With r²SCAN-D4//ωB97X-D3(BJ), we obtain for the gas-phase dissociative ionization e⁻ + Mn(NH2)(CO)3 → Mn(CO)3⁺ + NH2 + 2 e⁻ (remark: not checked against measurements) a 0 K thermochemical limit for the reaction of 10.73 eV. With CCSD(T)//ωB97X-D3(BJ), we obtain for the gas-phase dissociative ionization e⁻ + SnH3(SMe) → SnH3 + SMe⁺ (rearranged) + 2 e⁻ (remark: not checked against measurements) a 0 K thermochemical limit for the reaction of 10.79 eV.